DFT results

When tetragonal Fe$_{2}$Ga$_{2}$AlN$_{5}$ in I-4m2, no. 119 is calculated with r2SCAN, the crystallographic density D$_{x}$ is 5.22 g cm⁻³, the E$_{hull}$ (compound itself excluded from the hull) is 33 meV per atom and the atomization energy per atom is 4.87 eV/atom.
We ran r2SCAN on NiAs-type FeN in P63/mmc and found that its crystallographic density D$_{x}$ is 6.69 g cm⁻³, its E$_{hull}$ (compound itself excluded from the hull) is 172 meV per atom, its atomization energy per atom is 4.70 eV/atom and its DOS(E$_{F}$) is 0.26 per eV per atom.
When orthorhombic LuNiC$_{2}$ in Amm2, no. 38 is calculated with r2SCAN, the crystallographic density D$_{x}$ is 9.37 g cm⁻³, the E$_{hull}$ (compound itself excluded from the hull) is -43 meV per atom, the atomization energy per atom is 6.47 eV/atom and the DOS(E$_{F}$) is 0.22 per eV per atom.
We ran r²SCAN+U on tetragonal Ti$_{2}$O$_{2}$Te in I4/mmm, no. 139 and found that its crystallographic density D$_{x}$ is 5.70 g cm⁻³ and its E$_{hull}$ (compound itself excluded from the hull) is 112 meV per atom.